Simulation summary

According to HSE, orthorhombic Nb2HfSi6 (C222) has an enthalpy of formation of -0.59 eV per atom.

At the vdW-DF-cx level, Pb2GeSn (P3m1) (remark: doubtful: it includes the strain energy of another functional's geometry) shows an enthalpy of formation of 0.29 eV per atom.